Calculated properties

According to PBEsol with a finer k-mesh on r2SCAN+rVV10 geometries, a shorted Mo(110)/t-HfO2(100) (P42/nmc)/Mo(110) capacitor (8 cation planes thick, clamped to the polar phase's lattice, pseudocubic indices, fourfold axis in the plane along the polar phase's long axis, bcc Mo strained to fit the film, abrupt single-domain model) (remark: not checked against measurements) has an energy relative to the same capacitor with a polar film of 67 meV per formula unit.

At the PBEsol with a finer k-mesh on r2SCAN+rVV10 geometries level, a shorted W(110)/t-ZrO2(100) (P42/nmc)/W(110) capacitor (8 cation planes thick, clamped to the polar phase's lattice, pseudocubic indices, fourfold axis in the plane along the polar phase's long axis, bcc W strained to fit the film, abrupt single-domain model) (remark: not checked against measurements) shows an energy relative to the same capacitor with a polar film of 45 meV per formula unit.

At the RPBE on r2SCAN+rVV10 geometries level, an MIM capacitor of t-phase (P42/nmc) ZrO2 (100) with its Ti-terminated TiN(111) top and bottom electrodes shorted (8 cation planes thick, clamped to the polar phase's lattice, pseudocubic indices, fourfold axis in the plane along the polar phase's long axis, rock-salt TiN strained to fit the film, abrupt single-domain model) (remark: not checked against measurements) shows an energy relative to the same capacitor with a polar film of 8 meV per formula unit.

At the PBEsol on r2SCAN+rVV10 geometries level, a shorted capacitor of monoclinic (P21/c) HfO2 (001) between Si-ended CoSi2(001) electrodes (8 cation planes thick, clamped to the polar phase's lattice, twofold axis a along the polar phase's long axis, fluorite-type CoSi2 strained to fit the film, abrupt single-domain model) (remark: not checked against measurements; the electrode is strained by up to 5.6%) shows an energy relative to the same capacitor with a polar film of -35 meV per formula unit and a part of the energy relative to the polar capacitor that comes from the two interfaces and the field of 0.18 J/m².

At the RPBE on r2SCAN+rVV10 geometries level, a shorted W(110)/t-Hf0.5Zr0.5O2(100) (P42/nmc)/W(110) capacitor (8 cation planes thick, ordered alloy, clamped to the polar phase's lattice, pseudocubic indices, fourfold axis in the plane along the polar phase's long axis, bcc W strained to fit the film, abrupt single-domain model) (remark: not checked against measurements) shows an energy relative to the same capacitor with a polar film of 79 meV per formula unit and a part of the energy relative to the polar capacitor that comes from the two interfaces and the field of 0.15 J/m².

According to LDA on r2SCAN+rVV10 geometries, a shorted W(110)/t-HfO2(100) (P42/nmc)/W(110) capacitor (8 cation planes thick, clamped to the polar phase's lattice, pseudocubic indices, fourfold axis in the plane along the polar phase's long axis, bcc W strained to fit the film, abrupt single-domain model) (remark: not checked against measurements) has an energy relative to the same capacitor with a polar film of 72 meV per formula unit and a part of the energy relative to the polar capacitor that comes from the two interfaces and the field of -0.09 J/m².